DFT results

- ordered Hf0.5Zr0.5AsS [#5], neutral hafnium vacancy (V_Hf), relative to the pure elements, supercell of 30 atoms: PBEsol formation enthalpy 5.78 eV
- alpha-molybdenum diboride [#191], neutral molybdenum vacancy (V_Mo), supercell size: 24 atoms, chemical potential limit: Mo-rich: r2SCAN+rVV10 (remark: doubtful: it includes the strain energy of another functional's geometry) formation enthalpy 0.07 eV